DFT results

PBE0-D3(BJ)//ωB97X-D3(BJ) predicts that Zr(NH2)Cl3 + NH3 → Zr(NH2)2Cl2 + HCl (gas-phase protonolysis) (remark: the same calculation in ωB97M-V missed its lab check on transition metals' reaction enthalpies) has a ΔH of reaction at 298 K of 86.1 kJ mol⁻¹.